Simulation summary

| Crystal | Functional | Theoretical largest Eg near the Fermi energy [eV] | Theoretical energy gap between occupied and unoccupied states [eV] | expt. |
|---|---|---|---|---|
| PbCl2-type calcium difluoride | DFT (LDA) | 7.371 | 7.371 | CaF2 (Fm-3m): band gap 12.0 eV (298 K) |